First-principles data

When tungsten(VI) oxide(010) surface (space group Pbcm) (top layer O, then W, from the bulk band edges) is calculated with DFT-HSE06, the ionization potential is 8.79 eV. We ran r2SCAN with HSE06 band edges on the F$_{O}$ defect in spinel magnesium orthogermanate and found that its PL FWHM (300 K, hole capture, initial charge 0) is 0.85 eV. We ran DFT-r2SCAN on Al as a dilute alloying solute in rock-salt scandium monoselenide (space group Fm$\bar{3}$m) (remark: it replaces Se; with a chemical potential of -3.57 eV for the replaced atom) and found that its enthalpy of solution from the pure element is -0.63 eV. We ran r2SCAN with HSE06 band edges on the Mg$_{Ga}$ defect in InGaN$_{2}$ (space group Pmc2$_{1}$) (in equilibrium with the competing phases the host would decompose into) and found that its midgap formation energy is 0.96 eV. We ran r2SCAN+rVV10 with HSE06 band edges on the Zr$_{Y}$ defect in BaYCuSe$_{3}$ (space group Cmcm) (remark: further charges may be stable) and found that its (0/+) level relative to the valence band maximum is 1.39 eV and its (0/+) level's depth below the conduction band minimum is 0.39 eV. We ran DFT-HSE06 on the (11-1) surface of PdAu2F8 (space group P21/c) (ending in half a plane of F over F (out of AuF), Au (out of AuF), half a plane of F and F, from the bulk band edges) and found that its ionization potential is 9.82 eV. We ran r2SCAN+rVV10 with HSE06 band edges on C vacancy in C8H4F3N (space group P21/c) (site 4e at 0.28 0.59 0.04, in equilibrium with the phases into which the crystal would decompose) (remark: further charges may be stable) and found that its E$_{form}$ at the VBM (q = 0) is 0.72 eV. When the (001) surface of TmCoSn (space group Pnma) (ending in Tm over Sn) is calculated with DFT-r2SCAN, the scalar surface stress ½ Tr f (positive if tensile) is 0.5 N/m.